Calculated properties

According to PET-MAD-S 1.6+D3(BJ) (machine-learned potential), gamma-Ge3N4 in Fd-3m has an energy of formation of -0.15 eV/atom. In experiments on Ge3N4 (phase not stated), the formation enthalpy is -68.2 kJ/mol (298 K).